* alpha-quartz SiO2 [P3221], Zr on Si's site next to interstitial O, charge -1, spin 1/2, about C1 symmetry, nucleus: Zr with 5 O at 1.95 to 2.06 Å, part of the defect, 2.06 Å from the atom with the most spin: HSE06 (remark: the isotropic part lacks core polarization) ⁹¹Zr anisotropic hyperfine coupling constant b (A∥ = a + 2b) 0.91 MHz